[LDA (VWN)] Dy-Hg compound DyHg (Pm-3m): mean density of states in a window of roughly ±0.2 eV centred on E_F = 6.123 states/eV per atom, avg. Fermi velocity v_F = 0.693 10⁵ m/s, near-E_F spin polarization = -89.69 %, largest local spin magnetic moment μ_spin = 4.574 μ_B
[hybrid DFT (HSE06)] La-Ni-In compound LaNi2In (P63/mmc), (11-20) face, 11.0 Å thin film: mean density of states in a window of roughly ±0.2 eV centred on E_F = 0.516 states/eV per atom
[DFT (PBEsol)] Ba-Pd-Zn-Al compound BaPdZnAl (R3m), (11-20) face, 6.5 Å thin film: mean density of states in a window of roughly ±0.2 eV centred on E_F = 0.476 states/eV per atom
[HISS] Co2GeRuSi2 (110) (P4mm), 6.1 Å thin film: mean density of states in a window of roughly ±0.2 eV centred on E_F = 0.139 states/eV per atom, near-E_F spin polarization = 14.84 %, largest local spin magnetic moment μ_spin = 1.608 μ_B
[DFT (PBEsol)] TiNiSi (titanium nickel silicide) (P-62m), (10-10) face, 10.5 Å thin film: mean density of states in a window of roughly ±0.2 eV centred on E_F = 0.813 states/eV per atom
[DFT (PBEsol)] Zr-Ni compound Zr2Ni7 (C2/m): mean density of states in a window of roughly ±0.2 eV centred on E_F = 0.865 states/eV per atom
[DFT (r2SCAN)] Cu-Al compound Cu8Al (I4/mmm): mean density of states in a window of roughly ±0.2 eV centred on E_F = 0.313 states/eV per atom
[DFT (PBEsol)] VW4Si10 (Fmmm), (001) surface, 11.3 Å film: mean density of states in a window of roughly ±0.2 eV centred on E_F = 0.513 states/eV per atom
[WC] PtFeO2 (platinum iron oxide) (R-3m), (11-20) face, 4.2 Å thin film: mean density of states in a window of roughly ±0.2 eV centred on E_F = 0.689 states/eV per atom, near-E_F spin polarization = 2.70 %, largest local spin magnetic moment μ_spin = 3.414 μ_B
[r²SCAN+rVV10] magnesium silicide (100) (P4/nmm), 6.2 Å thin film (remark: doubtful): mean density of states in a window of roughly ±0.2 eV centred on E_F = 0.574 states/eV per atom
[r²SCAN+rVV10] Ti-Ni-Cu compound TiNi5Cu2 (I4/mmm), (100) face, 3.6 Å thin film: mean density of states in a window of roughly ±0.2 eV centred on E_F = 0.997 states/eV per atom
[hybrid DFT (HSE06)] Ta-Mo compound Ta4Mo (R-3m): mean density of states in a window of roughly ±0.2 eV centred on E_F = 0.836 states/eV per atom